cesium lead tin iodide CsPbSnI5 (space group Fmmm, no. 69), uniaxially strained by -0.5% along [010] by PBE -> lattice parameter a 12.94 angstrom, unit-cell edge length b 12.89 angstrom, unit-cell edge length c 17.05 angstrom, density 5.109 g/cm^3, average nearest-neighbour interatomic distance 3.225 angstrom, min. Cs–1NN distance 4.045 angstrom
SiGe (space group P3m1), at 3 GPa by PBEsol -> lattice parameter a 3.887 angstrom, unit-cell edge length c 9.511 angstrom, density 4.032 g/cm^3, average nearest-neighbour interatomic distance 2.363 angstrom, min. Ge–1NN distance 2.379 angstrom, longest center-to-vertex distance in the Ge coordination polyhedron 2.426 angstrom
ZrVTa2Ti2C6 (space group P3m1, no. 156), under biaxial strain of -1% in the (0001) plane by PBEsol -> lattice parameter a 3.076 angstrom, unit-cell edge length c 15.23 angstrom, density 8.942 g/cm^3, average nearest-neighbour interatomic distance 2.164 angstrom, min. Ti–1NN distance 2.141 angstrom, longest center-to-vertex distance in the Ti coordination polyhedron 2.184 angstrom
magnesium silver nickel fluoride MgAg2NiF7 (space group Imma, no. 74) by PBE+U -> lattice parameter a 7.269 angstrom, unit-cell edge length b 10.65 angstrom, unit-cell edge length c 7.421 angstrom
Ti3Se2Te4 (space group P3m1, no. 156) by PBE+D3(BJ) -> lattice parameter a 3.622 angstrom, unit-cell edge length c 18.75 angstrom, density 6.329 g/cm^3, average nearest-neighbour interatomic distance 2.655 angstrom, min. Te–1NN distance 2.734 angstrom, longest center-to-vertex distance in the Te coordination polyhedron 2.773 angstrom
ordered Sr0.5Ca0.5Mo0.5W0.5O4 (space group I-4, no. 82), under biaxial strain of +1% in the (001) plane by PBE -> lattice parameter a 5.457 angstrom, unit-cell edge length c 11.74 angstrom, density 5.089 g/cm^3, average nearest-neighbour interatomic distance 1.922 angstrom, min. Sr–1NN distance 2.574 angstrom, longest center-to-vertex distance in the Sr coordination polyhedron 2.646 angstrom
tantalum tungsten sulfide TaWS4 (space group P-6m2, no. 187), under biaxial strain of +2% in the (0001) plane by PBE+D3(BJ) -> lattice parameter a 3.292 angstrom, unit-cell edge length c 11.98 angstrom, density 7.281 g/cm^3, average nearest-neighbour interatomic distance 2.451 angstrom, min. W–1NN distance 2.437 angstrom, longest center-to-vertex distance in the W coordination polyhedron 2.437 angstrom
potassium sodium chloride KNa2Cl3 (space group Immm, no. 71), uniaxially strained by +2% along [100] by PBEsol -> lattice parameter a 4.154 angstrom, unit-cell edge length b 5.886 angstrom, unit-cell edge length c 12.22 angstrom, density 2.127 g/cm^3, average nearest-neighbour interatomic distance 2.827 angstrom, min. K–1NN distance 2.943 angstrom
ordered CsAg2Cl2I0.5Br0.5 (space group Pm, no. 6), uniaxially strained by -1.6% along [001] by PBEsol -> lattice parameter a 7.784 angstrom, unit-cell edge length b 5.761 angstrom, unit-cell edge length c 8.676 angstrom, density 4.699 g/cm^3, average nearest-neighbour interatomic distance 2.741 angstrom, min. Ag–1NN distance 2.551 angstrom
ordered Na0.5Li0.5TaO3 (space group R3, no. 146) by PBE -> lattice parameter a 5.398 angstrom, unit-cell edge length c 13.89 angstrom, density 6.931 g/cm^3, average nearest-neighbour interatomic distance 2.001 angstrom
copper fluoride CuF2 (space group Pbca, no. 61), uniaxially strained by +0.5% along [100] by r2SCAN+D3(BJ) -> lattice parameter a 4.688 angstrom, unit-cell edge length b 5.048 angstrom, unit-cell edge length c 5.470 angstrom, density 5.211 g/cm^3, average nearest-neighbour interatomic distance 1.901 angstrom, min. F–1NN distance 1.901 angstrom; vs expt.: unstrained CuF2 (P21/c): density 4.85 g/cm³
chromium vanadium oxide CrVO3 (space group R3c, no. 161), under biaxial strain of -0.5% in the (0001) plane by PBEsol -> lattice parameter a 4.794 angstrom, unit-cell edge length c 14.01 angstrom, density 5.393 g/cm^3, average nearest-neighbour interatomic distance 1.934 angstrom, min. V–1NN distance 1.932 angstrom, longest center-to-vertex distance in the V coordination polyhedron 2.004 angstrom
PbCdSeTe (space group R3m, no. 160) by PBEsol -> lattice parameter a 4.282 angstrom, unit-cell edge length c 20.86 angstrom, density 7.912 g/cm^3, average nearest-neighbour interatomic distance 2.947 angstrom
SnSi2C3 (space group Imm2) by rev-vdW-DF2 -> lattice parameter a 2.810 angstrom, unit-cell edge length b 3.135 angstrom, unit-cell edge length c 19.45 angstrom, density 4.088 g/cm^3, average nearest-neighbour interatomic distance 1.836 angstrom
lead hafnium niobium oxide Pb2HfNbO6 (space group P4/mmm, no. 123) by LDA -> lattice parameter a 4.043 angstrom, unit-cell edge length c 8.100 angstrom, density 9.805 g/cm^3, average nearest-neighbour interatomic distance 2.178 angstrom, min. Hf–1NN distance 2.021 angstrom, longest center-to-vertex distance in the Hf coordination polyhedron 2.056 angstrom
Al2CS (space group R3m, no. 160), under biaxial strain of -2.4% in the (0001) plane by PBE -> lattice parameter a 3.374 angstrom, unit-cell edge length c 18.42 angstrom, density 2.690 g/cm^3, average nearest-neighbour interatomic distance 2.025 angstrom, min. S–1NN distance 2.298 angstrom, longest center-to-vertex distance in the S coordination polyhedron 2.635 angstrom